According to DFT (PBEsol), Ca6HfSe2S6 in Fm-3m has a softest optical mode frequency at q = 0 (negative if unstable) of 82.16 cm⁻¹.
At the DFT (r2SCAN) level, Rb2AuF5 (rubidium gold fluoride) in P4/mmm shows a softest optical mode frequency at q = 0 (negative if unstable) of -37.59 cm⁻¹.
According to hybrid DFT (HSE06), LiSc2NbO6 (lithium scandium niobium oxide) in R3 (under biaxial strain of +3% in the (0001) plane) has a softest optical mode frequency at q = 0 (negative if unstable) of 149.8 cm⁻¹.
According to rVV10, Ti2SSeTe2 in P3m1 has a softest optical mode frequency at q = 0 (negative if unstable) of 22.30 cm⁻¹.
According to DFT (r2SCAN), Ca2HgF6 (calcium mercury fluoride) in Immm (+2.4% (001) biaxial strain, out-of-plane dimension fixed) has a softest optical mode frequency at q = 0 (negative if unstable) of 86.70 cm⁻¹, a ⟨ε_∞⟩ of 2.508 and a long-wavelength refractive index n_∞ averaged over polarisation directions of 1.584.
According to DFT (PBEsol), Be3HgTe4 (beryllium mercury telluride) in P-43m (under biaxial strain of -3% in the (110) plane) has a softest optical mode frequency at q = 0 (negative if unstable) of 47.95 cm⁻¹.
According to DFT (PBEsol), SnHfSi2O8 in P2/m has a softest optical mode frequency at q = 0 (negative if unstable) of 111.6 cm⁻¹, a ⟨ε_∞⟩ of 4.258 and a long-wavelength refractive index n_∞ averaged over polarisation directions of 2.064.
At the hybrid DFT (HSE06) level, rubidium iodate (RbIO3) in Pmn2_1 (using the CsIO3 cell parameters) shows a softest optical mode frequency at q = 0 (negative if unstable) of -40.64 cm⁻¹.